First-principles data

1. W5Si3 [I4/mcm], +2% uniaxial strain along [001]: WC density of states within about 0.4 eV of the Fermi level 0.579 states/eV per atom
2. HfV4C3 [P63/mmc], -2% uniaxial strain along [0001]: optB88-vdW density of states within about 0.4 eV of the Fermi level 0.726 states/eV per atom
3. HfNbO8Ru2 [P2/m, #10]: GGA-PBEsol density of states within about 0.4 eV of the Fermi level 0.634 states/eV per atom
4. In3SbBi2 [Pmm2], +2% biaxial strain in the (001) plane: PBE+D3 (remark: doubtful) density of states within about 0.4 eV of the Fermi level 0.315 states/eV per atom, energy relative to the unstrained cell 4.513 meV/atom